Simulation summary

compound & space group & system & functional & remark & result \\
\hline
monoclinic HfO$_2$ & P2$_1$/c & Mg replacing Hf, q = +1, 1 unpaired spin & HSE06 & - & smallest eigenvalue of the on-site force-constant matrix of Mg 7.3 eV/Å²; Mg self-force constant in the principal direction of intermediate stiffness 11.2 eV/Å²; on-site force constant of Mg along the stiffest direction 15.3 eV/Å² \\
(101) surface of α-cristobalite SiO$_2$ with 4.9 Q³ silanols/nm² & - & band of the Hf-N stretch of N bonded to two C and Hf (mixed with the skeletal bend at N bonded to two C and Hf; symmetric N-C stretch of CH3 bonded to N; one mode per cell) at the reacting site before the step O-Hf(C5H5)(NMe2)(OH)* + H2O → O-Hf(C5H5)(OH)2* + HNMe2 (earlier: HfCp(NMe2)3 binds at O-H and loses NMe2 as HNMe2, then H2O replaces the grafted group's NMe2 with OH, releasing HNMe2), slab model with a cell area of 1.6 nm² & r2SCAN+rVV10 & such values missed their lab check in r2SCAN+rVV10 & vibrational frequency in the harmonic approximation 540 cm⁻¹; ω$_{harm}$ (D in place of H) 473 cm⁻¹ \\